DFT results

1. tetragonal HfTe4 (P4/mcc), (110)-oriented surface, slab thickness = 13.8 Å: PET-OMat-S (machine-learned potential) surface energy 0.1 J/m²
2. trigonal Mo4W3Nb2 (P-3m1), (11-20)-oriented surface, slab thickness = 8.9 Å: DFT-r2SCAN surface energy 3.1 J/m²